Within r²SCAN+rVV10, Sb2TeS5 [Pmmn] is found to have a V/N of 26.5 Å^3/atom.